compound & symmetry & theory & remark & energy relative to the P$\bar{6}$m2 ordering with 0% unlike pairs [meV per atom] \\
\hline
monoclinic ordered W$_{0.5}$Mo$_{0.5}$Se$_2$ & Pm & mBEEF & doubtful: it includes the strain energy of another functional's geometry & -2.601 \\